First-principles data

According to DFT-PBE, SnHfS2Se2 [P-3m1] (on the lattice of SnPtS2Se2) has an average DOS within approximately ±0.2 eV of the Fermi level of 0.062 states/eV per atom.